Calculations on a vacancy of O next to a vacancy of O in rutile SnO2 (P42/mnm) (charge +2, atom: Sn with 4 O at 2.05 to 2.06 Å, 2.1 Å from the defect) with PBEsol ΔSCF on r2SCAN geometries (remark: such values missed their lab check, which had only other elements) yield a Sn 3d core-level shift (CLS) referenced to the ideal bulk crystal of 0.64 eV.

With HSE06 ΔSCF on r2SCAN geometries, we obtain for the carbon-tin pair (Cᵢ–Sn(Si)) in diamond cubic elemental silicon (charge 0, atom: Sn with 4 Si at 2.55 to 2.67 Å, part of the defect) (remark: such values missed their lab check, which had only other elements; one k-point can split like atoms by about 0.3 eV) a Sn 3d core-level shift with respect to Sn_Si in the 0 charge state of 0.24 eV.